First-principles data

Task: estimate the HSE06 (relaxed in HSE06) result for V_O in amorphous In-Ga-O (In:Ga = 2:1 at. ratio) (realization no. 4 of the 180-atom cell, electron chemical potential at the CBM, atomic reference ½O2) (remark: a learned potential made the glass; not checked against measurements).
Answer: ΔEf(min) + ΔEm(long-range) for charge state +2 3.07 eV

Task: estimate the r²SCAN+rVV10 result for a surface O atom (bonded to 2 Hf, and to Ta of the adsorbate; 0.6 Å below the adsorbate-free surface's top heavy atom) beside intact adsorbed TaCl5 on OH-terminated m-HfO2(-111) (terminal OH: 2.3 nm⁻², bridging OH: 2.3 nm⁻²) (coverage 0.76 × 10¹⁴ cm⁻²) (remark: a bond of the surface opens).
Answer: length of the shortest oxygen–hafnium bond 2.17 Å, maximum bond distance r_max(O–Hf) 2.28 Å and r(O_surf–Ta_ads) 1.87 Å

Q: What does PBE0-D3(BJ)//ωB97X-D3(BJ) give for the gas-phase dissociative electron attachment e⁻ + Ge(NMe2) → Ge⁻ + NMe2 (remark: not checked against measurements)?
A: The thermochemical onset at 0 K is 1.82 eV.

Task: estimate the PW6B95-D3(BJ)//ωB97X-D3(BJ) result for the gas-phase reaction Si(CH3)3(OCH3) + cyclo[CH2SiH2CH2SiH2] → Si(CH3)3(CH2SiH2CH2SiH2OCH3) (second reactant: a molecular model of a carbosilane ring of two Si; surface modeled: a low-k organosilicate) (remark: not checked against measurements).
Answer: enthalpy of the singlet transition state relative to the separated reactants at 298 K 153.4 kJ/mol